DFT results

DFT (PBE) gives trigonal PbSi$_7$C$_4$Ge$_4$ [P3m1, trigonal] an electronic DOS in a window of about ±0.4 eV centered on the Fermi energy of 0.248 states/eV per atom.
PBE+rVV10L gives orthorhombic TaWMo$_2$Si$_8$ [Cmm2, orthorhombic] (at 3 GPa) an electronic DOS in a window of about ±0.4 eV centered on the Fermi energy of 0.237 states/eV per atom.